DFT results

[ωB97M-V/SMD//B3LYP-D4 with no outer waters] [Co(C6H4O2)2]²⁻ anion in water, distorted tetrahedral, quartet, ligand bound by 4 phenolic O; ligand, in any protonation state: catecholate: lowest Wiberg bond order from Co to the ligand's phenolic O = 0.26, highest Wiberg bond order from Co to the ligand's phenolic O = 0.27